{"formula": "Ag3Zn", "sg": "C2/m", "case": "(010) surface, 8.5 Å film", "xc": "LDA", "work function [eV]": 4.6}
{"formula": "Cd3SSeTe", "sg": "Cm", "case": "(010) surface, 8.8 Å film", "xc": "HSE06", "calculated lowest direct bandgap [eV]": 2.305}
{"formula": "PtPdGeSi", "sg": "P21/m", "xc": "PBEsol", "volume [Å^3/atom]": 15}
{"formula": "Ir1 O8 Ru3", "sg": "R-3", "case": "F at the O position (next to 3 Ru), 1 of 16 replaced", "xc": "PBE", "unit cell dimension a [angstrom]": 6.955, "unit cell dimension c [angstrom]": 8.432, "average bond length at the dopant site (3 nearest neighbors) [angstrom]": 2.103, "relative change in volume per atom [%]": 1.030}
{"formula": "N2 O1 Si1 Ti1", "sg": "Cc", "case": "(010) facet, slab thickness = 11.6 Å", "xc": "PBEsol", "ionization potential (IP) [eV]": 5.2}
{"formula": "alpha-molybdenum disilicide", "case": "(001) facet, slab thickness = 3.9 Å", "xc": "vdW-DF-cx", "DOS near EF (about ±0.2 eV) [states/eV per atom]": 1.266}
{"formula": "Cu1 Ni2 Zn1", "sg": "Fm-3m", "xc": "PBEsol", "unit cell dimension a [angstrom]": 5.627, "density [g/cm³]": 9.182, "average nearest-neighbor distance [angstrom]": 2.437, "minimum nearest-neighbour distance [angstrom]": 2.437}
{"formula": "CrTaSe4", "sg": "Pmn21", "xc": "MS2", "DOS near EF (about ±0.4 eV) [states/eV per atom]": 0.248, "degree of spin polarisation around EF [%]": 6.54, "largest atomic spin magnetic moment [μB]": 2.591}
{"formula": "Mg2 P2 Pb1", "sg": "P-4m2", "xc": "BLYP", "DOS near EF (about ±0.4 eV) [states/eV per atom]": 0.410}
{"formula": "ordered Al0.6In0.4P0.6Sb0.4", "sg": "Cm", "xc": "MS2", "remark": "doubtful: it includes the strain energy of another functional's geometry", "E_f [eV/atom]": -0.3}
{"formula": "1T-tin(IV) selenide", "sg": "P-3m1", "case": "two-dimensional structure, 3 layers thick", "experiment": "SnSe2 (P-3m1): electron affinity = 5.18 eV (n-type)", "xc": "LDA", "CBM depth below vacuum [eV]": 5.4}
{"formula": "ordered In0.6Ga0.4P0.4As0.6", "sg": "R3m", "xc": "SevenNet-l3i5 (machine-learned potential)", "E_f [eV/atom]": -0.3}
{"formula": "Co3V2Si4", "sg": "P-3m1", "case": "neutral Si interstitial, 36-atom cell, from the pure elements", "xc": "PBEsol", "defect formation enthalpy ΔHf [eV]": -2.1}
{"formula": "Bi4 I4 S3 Se1", "sg": "Pm", "xc": "PBEsol", "E_f [eV/atom]": -0.5}
{"formula": "barium disilicide (BaSi2)", "sg": "I41/amd", "case": "(110) facet, slab thickness = 6.6 Å", "xc": "r²SCAN+rVV10", "remark": "doubtful: it includes the strain energy of another functional's geometry", "surface energy per unit area [J/m²]": 0.7}
{"formula": "ordered Mg0.8Zn0.2O", "case": "film with its surfaces parallel to the (100) planes, film thickness ~13 Å, {211}-oriented with respect to the parent cubic axes, Cd in place of the outermost Mg", "xc": "PBEsol", "average nearest-neighbor distance [angstrom]": 2.067, "thickness d from the bottommost to the topmost atom [angstrom]": 12.40, "distance from a substituted site to the nearest host atom in the film [angstrom]": 2.178}
{"formula": "chalcopyrite CuGaTe2", "sg": "I-42d", "case": "(110) surface, 6.4 Å film", "experiment": "bulk CuGaTe2 (chalcopyrite, I-42d): band gap = 1.23 eV", "xc": "HSE03", "calculated lowest direct bandgap [eV]": 1.204}
{"formula": "C3 Ge1 Si4", "sg": "P-4m2", "xc": "PW91", "DOS near EF (about ±0.4 eV) [states/eV per atom]": 0.168}
{"formula": "rutile TiO2", "sg": "P42/mnm", "experiment": "band gap = 3.0 eV (rutile, direct)", "xc": "SCAN", "calculated largest gap near EF [eV]": 2.170, "calculated ε(lowest unoccupied) − ε(highest occupied) [eV]": 2.170}
{"formula": "Nb2S2TeSe", "case": "sheet", "xc": "HSEsol", "remark": "doubtful: this k-mesh is coarse for a metal", "work function [eV]": 5.8}
{"formula": "Mo1 Nb1", "sg": "Cmmm", "case": "(010) facet, slab thickness = 6.9 Å", "xc": "PBE", "DOS near EF (about ±0.2 eV) [states/eV per atom]": 1.140}
{"formula": "Al2O3", "sg": "R-3", "experiment": "Al2O3 (α (corundum), R-3c): density = 3.96 g/cm³ (ceramic, 99.9% pure)", "xc": "PBEsol", "unit cell dimension a [angstrom]": 4.814, "unit cell dimension c [angstrom]": 13.45, "density [g/cm³]": 3.764, "average nearest-neighbor distance [angstrom]": 1.853, "minimum nearest-neighbour distance [angstrom]": 1.837}
{"formula": "D023 zirconium trialuminide", "sg": "I4/mmm", "xc": "LDA", "DOS near EF (about ±0.4 eV) [states/eV per atom]": 0.273}
{"formula": "ordered GaTe0.5Se0.5", "sg": "P3m1", "case": "two-dimensional structure, 3 layers thick", "xc": "PBE+D3(BJ)", "average nearest-neighbor distance [angstrom]": 2.513, "thickness d from the bottommost to the topmost atom [angstrom]": 21.04, "mean interlayer d-spacing [angstrom]": 8.073}